InGaZnO4 in the amorphous phase, O atom (bonded to 2 In and 1 Zn; 2.95 Å from the defect) at an O vacancy holding one H (charge +1; as H on metal; the missing O was bonded to 1 In, 1 Ga and 2 Zn; nearest metals Ga at 2.0 Å, Zn at 2.2 Å, Zn at 2.4 Å, In at 3.0 Å and Ga at 3.1 Å); LAK on r²SCAN geometries (remark: such values missed their lab check; a learned potential made the glass); electric quadrupole coupling constant C_Q of the O-17 nucleus 4.77 MHz